r2SCAN predicts that a slab model of the (100) surface of La2Ru2Ga2C (slab thickness of about 13 Å, indexed in the ordered cell, Ga atoms nearest the surface replaced with In) has a DOS near EF (about ±0.2 eV) of 0.589 states/eV per atom.